{"compound": "Ga2O3 in the amorphous state", "system": "O atom (bonded to 3 Ga at 1.87 to 1.97 Å) (the 2nd highest in coupling of 3 such), defect-free, melt-quenched sample 2", "method": "LAK on r2SCAN geometries", "remark": "such values missed their lab check; a learned potential made the glass", "¹⁷O quadrupolar coupling constant C_Q [MHz]": 5.62}
{"compound": "amorphous In-Ga oxide (In:Ga = 1:1)", "system": "O atom (bonded to 1 In and 2 Ga; 2.64 Å from the defect) at an O vacancy holding two H (charge 0; as two H on metals; the missing O was bonded to 1 In and 2 Ga; nearest metals Ga at 1.9 Å, Ga at 2.0 Å, In at 2.2 Å, In at 3.5 Å and Ga at 3.7 Å)", "method": "LAK on r2SCAN geometries", "remark": "such values missed their lab check; a learned potential made the glass", "¹⁷O quadrupolar coupling constant C_Q [MHz]": 3.92}
{"compound": "InGaZnO4 in the amorphous state", "system": "O atom (bonded to 3 In at 2.07 to 2.17 Å), defect-free, melt-quenched sample 8", "method": "r2SCAN with semicore states", "remark": "such values missed their lab check; a learned potential made the glass", "¹⁷O quadrupolar coupling constant C_Q [MHz]": 3.07}
{"compound": "amorphous In-Ga-Zn oxide (In:Ga:Zn = 2:2:1)", "system": "O atom (bonded to 1 Ga and 2 Zn; to 1 Ga and 3 Zn without the defect; 1.49 Å from the defect) at interstitial H (charge +1; as a hydroxyl; nearest metals Ga at 2.3 Å, Ga at 2.3 Å, Zn at 2.4 Å, Zn at 2.5 Å and In at 2.6 Å)", "method": "LAK on r2SCAN geometries", "remark": "such values missed their lab check; a learned potential made the glass; includes a lasting rearrangement of the glass; the sign means little, as η is near 1", "¹⁷O quadrupolar coupling constant C_Q [MHz]": -3.23}
{"compound": "amorphous In-Ga oxide (In:Ga = 3:1)", "system": "O atom (bonded to 4 In; 2.14 Å from the defect) at interstitial H (charge -1; as H on metal; nearest metals Ga at 1.5 Å, In at 2.3 Å, In at 2.5 Å, In at 3.3 Å and Ga at 3.4 Å)", "method": "LAK on r2SCAN geometries", "remark": "such values missed their lab check; a learned potential made the glass; usually not the lowest form at this charge; includes a lasting rearrangement of the glass", "¹⁷O quadrupolar coupling constant C_Q [MHz]": -2.52}
{"compound": "amorphous In-Ga oxide (In:Ga = 2:1)", "system": "O atom (bonded to 2 In and 1 Ga at 1.83 to 2.18 Å), defect-free, quenched sample 1", "method": "HSE06 on r2SCAN geometries", "remark": "such values missed their lab check; a learned potential made the glass", "¹⁷O quadrupolar coupling constant C_Q [MHz]": 6.04}
{"compound": "a-GaZnO (Ga:Zn = 5:1)", "system": "O atom (bonded to 3 Ga at 1.84 to 2.07 Å), defect-free, melt-quenched sample 2", "method": "r2SCAN with semicore states", "remark": "such values missed their lab check; a learned potential made the glass", "¹⁷O quadrupolar coupling constant C_Q [MHz]": 5.41}
{"compound": "amorphous Ga-Zn oxide (Ga:Zn = 1:1)", "system": "O atom (bonded to 2 Ga and 1 Zn; 3.25 Å from the defect) at interstitial H (charge -1; as a hydroxyl; nearest metals Zn at 2.3 Å, Ga at 2.3 Å, Ga at 2.5 Å, Ga at 3.2 Å and Zn at 3.3 Å)", "method": "r²SCAN", "remark": "such values missed their lab check; a learned potential made the glass; it may ionize in a larger cell; metals trap two of the electrons, and in HSE06 such forms are almost never as stable as charge +1; includes a lasting rearrangement of the glass", "¹⁷O quadrupolar coupling constant C_Q [MHz]": 4.66, "quadrupolar asymmetry parameter ηQ": 0.69}